[Meep, on r2SCAN] CrBa3S5 (P6_3/mcm, No. 193): extinction ratio of the wire grid at 365 nm = 10.8 dB, wire-grid polarizer transmittance at 365 nm = 78 %
[Meep, on r2SCAN+rVV10] Co3Te8 (R-3): extinction ratio of the wire grid at 365 nm = 36.0 dB, wire-grid polarizer transmittance at 365 nm = 66 %
[Meep, on r2SCAN+rVV10] NbInS2 (P-6m2, No. 187): extinction ratio of the wire grid at 365 nm = 24.2 dB, wire-grid polarizer transmittance at 365 nm = 65 %
[Meep, on r2SCAN] Pd3Sc2Si2 (Pbam, No. 55): extinction ratio of the wire grid at 365 nm = 28.3 dB, wire-grid polarizer transmittance at 365 nm = 65 %
[Meep, on r2SCAN] CuCo4Ti3 (R-3m, No. 166): extinction ratio of the wire grid at 365 nm = 40.7 dB, wire-grid polarizer transmittance at 365 nm = 65 %
[Meep, on r2SCAN] tetragonal Mn2Sb (P4/nmm): extinction ratio of the wire grid at 365 nm = 27.6 dB, wire-grid polarizer transmittance at 365 nm = 66 %
[Meep, on r2SCAN] GaCo5Mn4 (P4/mmm, No. 123): extinction ratio of the wire grid at 365 nm = 36.8 dB, wire-grid polarizer transmittance at 365 nm = 67 %
[Meep, on r2SCAN] Os3ScB4 (Cmcm, No. 63), gap: HSE06, wavelength: 365, period: 100, width: 30, height: 100: extinction ratio of the wire grid at 365 nm = 33.1 dB, wire-grid polarizer transmittance at 365 nm = 71 %
[Meep, on r2SCAN+rVV10 with the gap of HSE06] anti-Ruddlesden–Popper Bi2Ca4O: extinction ratio of the wire grid at 365 nm = 31.0 dB, wire-grid polarizer transmittance at 365 nm = 64 %
[Meep, on PBEsol] InHgLu (P6_3mc, No. 186), gap: HSE06, wavelength: 365, period: 100, width: 30, height: 150: extinction ratio of the wire grid at 365 nm = 34.4 dB, wire-grid polarizer transmittance at 365 nm = 69 %
[Meep, on r2SCAN] TiCu3S4 (P-43m, No. 215): extinction ratio of the wire grid at 365 nm = 14.9 dB, wire-grid polarizer transmittance at 365 nm = 73 %